At the harmonic transition-state theory on RPBE//rev-vdW-DF2 level, Ru(OH)* dissociation to RuO* + H* at the (101̄5) surface of ruthenium shows a log10 of the forward rate constant in s⁻¹ (200 °C) of 5.6, a log10 of the forward rate constant in s⁻¹ (300 °C) of 6.9, a log10 of the forward rate constant in s⁻¹ (400 °C) of 7.9 and a log10 of the backward rate constant in s⁻¹ (300 °C, per site at unit coverages) of 2.2. According to harmonic transition-state theory on r²SCAN+rVV10//rev-vdW-DF2, the reaction Mo(CH2CHCHCH2)3* → Mo(CH2CHCHCH2)2(CH2CHCCH2)* + H* on Mo(110) (remark: the same calculation in rev-vdW-DF2 missed its lab check on barriers) has a log10 of the forward rate constant in s⁻¹ (200 °C) of 9.1, a log10 of the forward rate constant in s⁻¹ (300 °C) of 9.9, a log10 of the forward rate constant in s⁻¹ (400 °C) of 10.4, a log10 of the backward rate constant in s⁻¹ (300 °C, per site at unit coverages) of 2.5 and a log10 of the reaction probability per collision from the gas (300 °C) of 0.0.